Task: estimate the ωB97X-D3(BJ) result for gaseous Ru(OH)2⁺ (quartet, cation of: dihydroxoruthenium) (remark: a ground state's spin is unsure).
Answer: Ru-O distance (center to ligand) 1.791 Å and O-Ru-O angle 129 degrees

Q: What does ωB97X-D3(BJ) give for the product complex of the gas-phase silylation Ru(acac)2(CO)2 + Si2H6 → Ru(SiH3)(acac)(CO)2 + SiH3OC(CH3)(CHC(CH3)(O)) (singlet; acac: acetylacetonate)?
A: The Ru-O distance (bond that the reaction breaks) is 2.17 Å, the Ru-O Mayer bond order (bond that the reaction breaks) is 0.22, the Si-Si distance (bond that the reaction breaks) is 3.93 Å, the Si-Si Mayer bond order (bond that the reaction breaks) is 0.00, the Ru-Si distance (bond that the reaction forms) is 2.36 Å and the Ru-Si Mayer bond order (bond that the reaction forms) is 0.98.

Q: What does ωB97X-D3(BJ) give for the gas-phase reaction Ru(cyclo[CHCHCHCHN])(EtCp) + C6H5OH → Ru(OC6H5)(EtCp) + cyclo[CHCHCHCHNH] (second reactant: a molecular model of a phenolic hydroxyl; surface modeled: an oxidised carbon mask, or a resist) (remark: the new group bends back onto the metal, which a surface may not allow)?
A: The Ru-O distance (new bond in the first product) is 2.03 Å, the Ru-O Mayer bond order (new bond in the first product) is 0.56 and the Hirshfeld charge on the Ru in the first product is 0.33 e.